## In3AlN3P [P3m1, #156]
GGA-PBEsol results
remark: doubtful
resistivity at 300 K: 71.6 μΩ cm

## ZrHfNb2N4 [P3m1, #156]
GGA-PBEsol results
resistivity at 300 K: 53.4 μΩ cm

## Y4Ga2Al [R-3m, #166]
r²SCAN results
remark: doubtful
resistivity at 300 K: 218.2 μΩ cm

## TaRuAl [P-62m]
r²SCAN results
remark: doubtful
resistivity at 300 K: 121.4 μΩ cm

## orthorhombic NiSi [Pnma, #62], uniaxial strain ε = +2.25% along [010]
r²SCAN results
resistivity at 300 K: 8.7 μΩ cm
observed: unstrained NiSi (Pnma): resistivity 20.2 μΩ cm (293 K)

## PtCdAg2 [P-6m2, #187]
r²SCAN results
remark: doubtful
resistivity at 300 K: 5.7 μΩ cm

## LaY2NO2 [P-3m1, #164]
r²SCAN results
resistivity at 300 K: 19.9 μΩ cm

## NbW [Cmmm], at 5 GPa
GGA-PBEsol results
resistivity at 300 K: 4.1 μΩ cm

## Pt3Ni3Ge2Si [P-62m, #189]
GGA-PBEsol results
resistivity at 300 K: 24.0 μΩ cm

## Ti4Al3 [I4/mmm, #139]
r²SCAN results
resistivity at 300 K: 76.1 μΩ cm

## IrPd3 [I4/mmm]
r²SCAN results
resistivity at 300 K: 14.1 μΩ cm

## CdV4GaC2 [P-6m2, #187]
r²SCAN results
resistivity at 300 K: 43.8 μΩ cm